formula; space group; system; theory; remark; result; measured
ordered In0.5Al0.5N; P3m1, #156; external pressure of 6 GPa; DFT (LDA); -; theoretical E_g (direct) 1.181 eV; In0.5Al0.5N (alloy, wurtzite, P63mc): optical gap 2.56 eV (film, sputtered on sapphire, degenerate n-type 10^20-10^21 cm-3, Burstein-Moss shifted)
CsCu3S2 (cesium copper sulfide); P-3m1, #164; -; PBE+D3+SOC; -; directionally averaged hole effective mass (harmonic mean) 0.746 mₑ; -
ordered Al2S1.5Se1.5; P2/m, #10; uniaxially strained by -0.75% along [100]; PBE+D3(BJ); -; m_e* 0.29 mₑ; -
Li-Ag-In compound LiAgIn2; F-43m, #216; -; revPBE; -; atomic volume 21.8 A^3/atom; -
L12 Ni3Pd; Pm-3m; -; DFT-PBEsol; doubtful; mean magnitude of the group velocity on the Fermi surface 2.340 10⁵ m/s; -
MoAg; P21/m; -; PET-OMat-S (machine-learned potential); -; "isotropic shear modulus μ (Hill approximation) 54.16 GPa; Hill-averaged Young's modulus 144.4 GPa; ν_VRH 0.333; isotropic aggregate V_P 4.630 km/s; polycrystalline shear wave velocity 2.315 km/s; θ_D^el 302.2 K"; -
PbHg2Zn2S5; Imm2; -; revTPSS; -; m_e* 0.44 mₑ; -
ordered WS1.75Se0.25; P3m1, #156; external pressure of 0.5 GPa; PBE+D3(BJ); -; atomic volume 17.5 A^3/atom; -